Computed values

crystal, case, theory, remark, result
TiNCl2 + H → TiNCl + HCl reaction with all species adsorbed on N/Ti-terminated TiN(100), -, harmonic transition-state theory on rev-vdW-DF2, "this method missed its lab check on barriers; freeing the products takes more than this barrier; only an estimate, as no saddle converged; a reactant or product has no intact minimum", "log10 of the forward rate coefficient in s⁻¹ per surface site at 200 °C, for unit coverages of the reactants -11.5; log10 of the forward rate coefficient in s⁻¹ per surface site at 300 °C, for unit coverages of the reactants -6.9; log10 of the forward rate coefficient in s⁻¹ per surface site at 400 °C, for unit coverages of the reactants -3.7"
reaction Ni(iPr-amd)2* → Ni(iPr-amd)* + iPr-amd* on Al/Ni-terminated NiAl(110) precovered with 0.6 iPr-amd per nm², "1.64 nm² cell, iPr-amd: N,N'-diisopropylacetamidinate", harmonic transition-state theory on RPBE//rev-vdW-DF2, "the barrier may be far too high, as the top wasn't joined to the reactant; no saddle, as the path falls straight to the products; may be too fast, as any rise to the separated fragments isn't counted; the reactant is unbound in this method, so this means little", "200 °C forward rate constant, log10(k/s⁻¹) -16.0; 300 °C forward rate constant, log10(k/s⁻¹) -11.8; 400 °C forward rate constant, log10(k/s⁻¹) -8.7"
the reaction BH2* → BH* + H* on Ru(10-11), -, harmonic transition-state theory on rev-vdW-DF2, this method missed its lab check on barriers, "200 °C forward rate constant, log10(k/s⁻¹) 12.3; 300 °C forward rate constant, log10(k/s⁻¹) 12.5; 400 °C forward rate constant, log10(k/s⁻¹) 12.6; log10 of the site-normalized backward rate constant in s⁻¹ at unit coverages, 300 °C 8.9"
reaction Al(C2H5)3Cl* + TiCpCl2* → Ti(C2H5)CpCl2* + Al(C2H5)2Cl* on Al-terminated γ-TiAl(110), -, harmonic transition-state theory on optB88-vdW//rev-vdW-DF2, "the same calculation in rev-vdW-DF2 missed its lab check on barriers; a lower path, on which other bonds change too, may exist; only an estimate, as no saddle converged; further bonds break past the saddle", "log10 of the forward rate coefficient in s⁻¹ per surface site at 200 °C, for unit coverages of the reactants -3.0; log10 of the forward rate coefficient in s⁻¹ per surface site at 300 °C, for unit coverages of the reactants -0.3; log10 of the forward rate coefficient in s⁻¹ per surface site at 400 °C, for unit coverages of the reactants 1.5; log10 of the site-normalized backward rate constant in s⁻¹ at unit coverages, 300 °C 2.6"
reaction Ru(tmm)(CO)3* → Ru(CH2C(CH)CH2)(CO)3* + H* on Al-terminated RuAl(100), tmm: trimethylenemethane, harmonic transition-state theory on RPBE//rev-vdW-DF2, -, "200 °C forward rate constant, log10(k/s⁻¹) -0.9; 300 °C forward rate constant, log10(k/s⁻¹) 1.5; 400 °C forward rate constant, log10(k/s⁻¹) 3.2; log10 of the site-normalized backward rate constant in s⁻¹ at unit coverages, 300 °C -9.6; common logarithm of the reaction probability per molecule striking the surface from the gas at 300 °C -14.3"
Al–ligand bond scission in Al(CH3CH(CH2)CH3)Cl* yielding AlCl* and CH3CH(CH2)CH3* on the Al/Rh-terminated (110) surface of RhAl, -, harmonic transition-state theory on rev-vdW-DF2, this method missed its lab check on barriers, "200 °C forward rate constant, log10(k/s⁻¹) 7.9; 300 °C forward rate constant, log10(k/s⁻¹) 8.6; 400 °C forward rate constant, log10(k/s⁻¹) 9.1; log10 of the site-normalized backward rate constant in s⁻¹ at unit coverages, 300 °C 8.8"
the reaction Ni(C2H5)Cl* + H* → NiCl* + C2H6* on Ni(111), -, harmonic transition-state theory on RPBE//rev-vdW-DF2, "the saddle is only one stage's, and another may be higher; DFT didn't follow the whole path", "log10 of the forward rate coefficient in s⁻¹ per surface site at 200 °C, for unit coverages of the reactants 9.9; log10 of the forward rate coefficient in s⁻¹ per surface site at 300 °C, for unit coverages of the reactants 10.5; log10 of the forward rate coefficient in s⁻¹ per surface site at 400 °C, for unit coverages of the reactants 11.0; log10 of the site-normalized backward rate constant in s⁻¹ at unit coverages, 300 °C 8.2"
reaction NH* + O* → OH* + N* on Ru/Si-terminated CsCl-type RuSi(110), -, harmonic transition-state theory on rev-vdW-DF2, this method missed its lab check on barriers, "log10 of the forward rate coefficient in s⁻¹ per surface site at 200 °C, for unit coverages of the reactants 1.1; log10 of the forward rate coefficient in s⁻¹ per surface site at 300 °C, for unit coverages of the reactants 3.3; log10 of the forward rate coefficient in s⁻¹ per surface site at 400 °C, for unit coverages of the reactants 4.8; log10 of the site-normalized backward rate constant in s⁻¹ at unit coverages, 300 °C 7.9"
RhCl(PF3)2(a) → RhCl(PF3)(a) + PF3(a) on chlorine-precovered rhodium (111) at 6.4 Cl nm⁻², simulation cell of 1.57 nm² in the surface plane, harmonic transition-state theory on RPBE//rev-vdW-DF2, "the saddle has no imaginary mode on a rigid slab; the saddle is mainly another motion than the bond's breaking; may be too fast, as any rise to the separated fragments isn't counted; the reactant is unbound in this method, so this means little", "200 °C forward rate constant, log10(k/s⁻¹) -0.4; 300 °C forward rate constant, log10(k/s⁻¹) 2.0; 400 °C forward rate constant, log10(k/s⁻¹) 3.7"
COOH(a) → COH(a) + O(a) on the Ir(111) facet, -, harmonic transition-state theory on RPBE//rev-vdW-DF2, -, "200 °C forward rate constant, log10(k/s⁻¹) -6.6; 300 °C forward rate constant, log10(k/s⁻¹) -3.1; 400 °C forward rate constant, log10(k/s⁻¹) -0.7; log10 of the site-normalized backward rate constant in s⁻¹ at unit coverages, 300 °C -0.8"
the reaction SiFI3* → SiI3* + F* on Si-terminated C54-TiSi2(111), -, harmonic transition-state theory on r²SCAN+rVV10//rev-vdW-DF2, "the same calculation in rev-vdW-DF2 missed its lab check on barriers; the path may rise further; only an estimate, as no saddle converged; further bonds break past the saddle", "200 °C forward rate constant, log10(k/s⁻¹) 8.6; 300 °C forward rate constant, log10(k/s⁻¹) 9.3; 400 °C forward rate constant, log10(k/s⁻¹) 9.7; log10 of the site-normalized backward rate constant in s⁻¹ at unit coverages, 300 °C 3.4; common logarithm of the reaction probability per molecule striking the surface from the gas at 300 °C -2.9"
reaction MoCpN(CO)* → MoN(CO)* + (Cp)* on Mo(110), -, harmonic transition-state theory on RPBE//rev-vdW-DF2, "only an estimate, as no saddle converged", "200 °C forward rate constant, log10(k/s⁻¹) -8.4; 300 °C forward rate constant, log10(k/s⁻¹) -4.8; 400 °C forward rate constant, log10(k/s⁻¹) -2.2; log10 of the site-normalized backward rate constant in s⁻¹ at unit coverages, 300 °C 0.6"
surface reaction SiClCH2CHCH2* → SiCH2CHCH2* + Cl* on the Si-terminated MnP-type RhSi(011) surface (axes b < a < c), -, harmonic transition-state theory on optB88-vdW//rev-vdW-DF2, the same calculation in rev-vdW-DF2 missed its lab check on barriers, "200 °C forward rate constant, log10(k/s⁻¹) 10.6; 300 °C forward rate constant, log10(k/s⁻¹) 11.1; 400 °C forward rate constant, log10(k/s⁻¹) 11.5; log10 of the site-normalized backward rate constant in s⁻¹ at unit coverages, 300 °C 8.9"
MoO2NCl(a) + H(a) → MoO2N(a) + HCl(a) step on a β-Mo2N(001) slab with both Mo and N in the terminating layer, -, harmonic transition-state theory on r²SCAN+rVV10//rev-vdW-DF2, "the same calculation in rev-vdW-DF2 missed its lab check on barriers; the program warned about an electronic state; only an estimate, as no saddle converged", "log10 of the forward rate coefficient in s⁻¹ per surface site at 200 °C, for unit coverages of the reactants -6.7; log10 of the forward rate coefficient in s⁻¹ per surface site at 300 °C, for unit coverages of the reactants -2.8; log10 of the forward rate coefficient in s⁻¹ per surface site at 400 °C, for unit coverages of the reactants -0.1; log10 of the site-normalized backward rate constant in s⁻¹ at unit coverages, 300 °C 13.1"
MoOCl4* + SiCl3* → MoOCl3* + SiCl4* on tetragonal MoSi2(112) (Si termination), -, harmonic transition-state theory on r²SCAN+rVV10//rev-vdW-DF2, "the same calculation in rev-vdW-DF2 missed its lab check on barriers; the surface itself rearranges; a lower path, on which other bonds change too, may exist; a much lower path may exist; further bonds break past the saddle", "log10 of the forward rate coefficient in s⁻¹ per surface site at 200 °C, for unit coverages of the reactants -11.7; log10 of the forward rate coefficient in s⁻¹ per surface site at 300 °C, for unit coverages of the reactants -7.4; log10 of the forward rate coefficient in s⁻¹ per surface site at 400 °C, for unit coverages of the reactants -4.3"
CHCHCCHCH* dissociation into CHCHC* and C2H2* on the Al-terminated θ-CuAl2(001) surface, -, harmonic transition-state theory on RPBE//rev-vdW-DF2, a much lower path may exist, "200 °C forward rate constant, log10(k/s⁻¹) -3.6; 300 °C forward rate constant, log10(k/s⁻¹) -0.7; 400 °C forward rate constant, log10(k/s⁻¹) 1.3; log10 of the site-normalized backward rate constant in s⁻¹ at unit coverages, 300 °C 3.1"
the reaction SiCl2N(CH3)2* → N(CH3)2* + SiCl2* on Ni/Si-terminated NiSi(111), -, harmonic transition-state theory on rev-vdW-DF2, this method missed its lab check on barriers, "200 °C forward rate constant, log10(k/s⁻¹) 6.3; 300 °C forward rate constant, log10(k/s⁻¹) 7.6; 400 °C forward rate constant, log10(k/s⁻¹) 8.6; log10 of the site-normalized backward rate constant in s⁻¹ at unit coverages, 300 °C 6.0"
breakdown of Hf(HBr)(NH)Br2 already adsorbed on Hf/N-terminated HfN(100) into Hf(NH)Br2* and HBr*, -, harmonic transition-state theory on optB88-vdW//rev-vdW-DF2, the same calculation in rev-vdW-DF2 missed its lab check on barriers; freeing the products takes more than this barrier; a reactant or product has no intact minimum; further bonds break past the saddle, "200 °C forward rate constant, log10(k/s⁻¹) 11.4; 300 °C forward rate constant, log10(k/s⁻¹) 11.6; 400 °C forward rate constant, log10(k/s⁻¹) 11.7"
cyclo[C(CC)CCHCHCH](a) → CCHCHCHCCC(a) step on a CoAl(110) slab with mixed Al–Co termination, -, harmonic transition-state theory on rev-vdW-DF2, this method missed its lab check on barriers, "200 °C forward rate constant, log10(k/s⁻¹) 4.8; 300 °C forward rate constant, log10(k/s⁻¹) 6.4; 400 °C forward rate constant, log10(k/s⁻¹) 7.5; log10(k_rev/s⁻¹) at 300 °C 7.9"
surface decomposition of SiHI2* to SiHI* + I* on the Si termination of tetragonal-phase WSi2(112), -, harmonic transition-state theory on r²SCAN+rVV10//rev-vdW-DF2, "the same calculation in rev-vdW-DF2 missed its lab check on barriers; the path may rise further; only an estimate, as no saddle converged", "200 °C forward rate constant, log10(k/s⁻¹) 7.5; 300 °C forward rate constant, log10(k/s⁻¹) 8.3; 400 °C forward rate constant, log10(k/s⁻¹) 8.9; log10 of the site-normalized backward rate constant in s⁻¹ at unit coverages, 300 °C 2.6"
SiH2OCH(CH2N(CH3)2)(CH3)* → dmap* + SiH2* on Cu(111), dmap: 1-dimethylamino-2-propoxide, harmonic transition-state theory on RPBE//rev-vdW-DF2, -, "200 °C forward rate constant, log10(k/s⁻¹) -1.8; 300 °C forward rate constant, log10(k/s⁻¹) 0.8; 400 °C forward rate constant, log10(k/s⁻¹) 2.5; log10 of the site-normalized backward rate constant in s⁻¹ at unit coverages, 300 °C 8.6"
PO* → O* + P* on the Si-terminated PtSi(011) surface (b < a < c setting), -, harmonic transition-state theory on rev-vdW-DF2, this method missed its lab check on barriers, "200 °C forward rate constant, log10(k/s⁻¹) 2.5; 300 °C forward rate constant, log10(k/s⁻¹) 4.4; 400 °C forward rate constant, log10(k/s⁻¹) 5.7"
formation of HCl* and Al* from AlCl* and H* on W(110), -, harmonic transition-state theory on r²SCAN+rVV10//rev-vdW-DF2, the same calculation in rev-vdW-DF2 missed its lab check on barriers, "log10 of the forward rate coefficient in s⁻¹ per surface site at 200 °C, for unit coverages of the reactants -13.7; log10 of the forward rate coefficient in s⁻¹ per surface site at 300 °C, for unit coverages of the reactants -9.0; log10 of the forward rate coefficient in s⁻¹ per surface site at 400 °C, for unit coverages of the reactants -5.6; log10 of the site-normalized backward rate constant in s⁻¹ at unit coverages, 300 °C 11.8"
AlHF* → AlF* + H* on the Al-terminated Al3Ta(110) surface, -, harmonic transition-state theory on RPBE//rev-vdW-DF2, the saddle has no imaginary mode on a rigid slab, "200 °C forward rate constant, log10(k/s⁻¹) 8.5; 300 °C forward rate constant, log10(k/s⁻¹) 9.3; 400 °C forward rate constant, log10(k/s⁻¹) 9.9; log10 of the site-normalized backward rate constant in s⁻¹ at unit coverages, 300 °C 12.8"
breakdown of O2 already adsorbed on mixed aluminum/scandium-terminated Al3Sc(111) into 2 adsorbed oxygen atoms, -, harmonic transition-state theory on RPBE//rev-vdW-DF2, it probably has a faster way to split, "200 °C forward rate constant, log10(k/s⁻¹) 12.9; 300 °C forward rate constant, log10(k/s⁻¹) 12.9; 400 °C forward rate constant, log10(k/s⁻¹) 12.9; log10 of the site-normalized backward rate constant in s⁻¹ at unit coverages, 300 °C -32.9; common logarithm of the reaction probability per molecule striking the surface from the gas at 300 °C 0.0"
reaction chain-C6* → CCCCC* + C* on Si-terminated IrSi(011) (axes b < a < c), chain-C6: a chain of bare carbon atoms, harmonic transition-state theory on RPBE//rev-vdW-DF2, -, "200 °C forward rate constant, log10(k/s⁻¹) -11.0; 300 °C forward rate constant, log10(k/s⁻¹) -6.9; 400 °C forward rate constant, log10(k/s⁻¹) -4.0; log10 of the site-normalized backward rate constant in s⁻¹ at unit coverages, 300 °C 5.2"
the reaction SiH2I2* → SiHI2* + H* on Si-terminated HfSi(210) (axes b < c < a), -, harmonic transition-state theory on r²SCAN+rVV10//rev-vdW-DF2, the same calculation in rev-vdW-DF2 missed its lab check on barriers; it probably has a faster way to split, "200 °C forward rate constant, log10(k/s⁻¹) 11.1; 300 °C forward rate constant, log10(k/s⁻¹) 11.4; 400 °C forward rate constant, log10(k/s⁻¹) 11.7; common logarithm of the reaction probability per molecule striking the surface from the gas at 300 °C 0.0"
decomposition of adsorbed C2H5 to adsorbed C2H4 and adsorbed H on silicon-terminated TiSi(210) (indexed with b < c < a), -, harmonic transition-state theory on optB88-vdW//rev-vdW-DF2, the same calculation in rev-vdW-DF2 missed its lab check on barriers, "200 °C forward rate constant, log10(k/s⁻¹) 7.5; 300 °C forward rate constant, log10(k/s⁻¹) 8.5; 400 °C forward rate constant, log10(k/s⁻¹) 9.2; log10 of the site-normalized backward rate constant in s⁻¹ at unit coverages, 300 °C 10.7"
CH3C(CH3)NCHC* → CH3C(CH2)NCHC* + H* on the Si-terminated CoSi2(111) surface, -, harmonic transition-state theory on optB88-vdW//rev-vdW-DF2, the same calculation in rev-vdW-DF2 missed its lab check on barriers, "200 °C forward rate constant, log10(k/s⁻¹) 5.3; 300 °C forward rate constant, log10(k/s⁻¹) 6.6; 400 °C forward rate constant, log10(k/s⁻¹) 7.5; log10 of the site-normalized backward rate constant in s⁻¹ at unit coverages, 300 °C 9.5"
reaction Al(CH3CH(CH2)CH3)2(CH3)* → Al(CH3CH(CH2)CH3)(CH3)* + CH3CH(CH2)CH3* on Al-terminated Al3Ti(110), -, harmonic transition-state theory on optB88-vdW//rev-vdW-DF2, the same calculation in rev-vdW-DF2 missed its lab check on barriers, "200 °C forward rate constant, log10(k/s⁻¹) 9.5; 300 °C forward rate constant, log10(k/s⁻¹) 10.0; 400 °C forward rate constant, log10(k/s⁻¹) 10.3; log10 of the site-normalized backward rate constant in s⁻¹ at unit coverages, 300 °C 6.4; common logarithm of the reaction probability per molecule striking the surface from the gas at 300 °C -0.4"
SiHBr* → SiH* + Br* on the Si-terminated Mo3Si(110) surface, -, harmonic transition-state theory on optB88-vdW//rev-vdW-DF2, the same calculation in rev-vdW-DF2 missed its lab check on barriers, "200 °C forward rate constant, log10(k/s⁻¹) 11.1; 300 °C forward rate constant, log10(k/s⁻¹) 11.4; 400 °C forward rate constant, log10(k/s⁻¹) 11.7; log10 of the site-normalized backward rate constant in s⁻¹ at unit coverages, 300 °C 10.3"